Calculated properties

1. normal spinel magnesium aluminate, P dopant on a Mg site (PMg): r2SCAN with HSE06 band edges zero phonon line (hole capture at charge 0) 5.10 eV, relaxation energy (hole capture at charge 0) 2.27 eV, mean phonon energy (hole capture at charge 0) 51 meV, lower bound on the Huang Rhys factor (hole capture at charge 0) 44.6, classical barrier to nonradiative capture (hole capture at charge 0) 0.88 eV, emission width at 300 K (hole capture at charge 0) 0.92 eV
2. hydroxylated (0001) surface of α-Al2O3 with a bridging OH density of 15.3 nm⁻², reaction O-H* + Mn(iPr-amd)2 → O-Mn(iPr-amd)* + HiPr-amd (first ligand exchange; iPr-amd = N,N'-diisopropylacetamidinato), 1.37 nm² slab cell: HSE06-D3(BJ)//r2SCAN+rVV10 (remark: not checked against measurements) reaction energy (from the separated reactants to the separated products) -0.53 eV, reaction energy (from the separated reactants to the separated products, at the best site found) -1.01 eV, reaction energy (from the separated reactants to the adsorbed products, before desorption) -1.36 eV, desorption energy of the gaseous product 0.83 eV
3. cassiterite (tin dioxide), S dopant on an O site (SO), M_tot = 1 μ_B at q = +5, M_tot = 0 μ_B at q = +4: HISS (remark: one charge is never the lowest (negative U); the same atoms are lower as another defect; it has rearranged away from the named sites; an unsure charge correction) mass-weighted displacement ΔQ between the charge states (+5/+4) 7.54 amu^½ Å, largest displacement of an atom between the charge states (+5/+4) 0.58 Å
4. reaction Co(iPr-dad)2* → Co(iPr-dad)* + iPr-dad* on Co/Si-terminated CoSi(100) precovered with 15.4 Si per nm², 1.56 nm² cell, iPr-dad: 1,4-diisopropyl-1,4-diazabutadiene: r2SCAN+rVV10//rev-vdW-DF2 (remark: the same calculation in rev-vdW-DF2 missed its lab check on clean surfaces' barriers; the surface itself rearranges; the layer rearranges into a higher form than its reference, and a lower one may exist; an adsorbed state may be short-lived; the barrier may be far too high, as the path may not begin at the reactant's lowest pose; the energy of spin polarization is rev-vdW-DF2's; the layer is metastable; only an estimate, as no saddle converged; the slab's lower magnetic state isn't used) reverse activation barrier from the separately adsorbed products 3.66 eV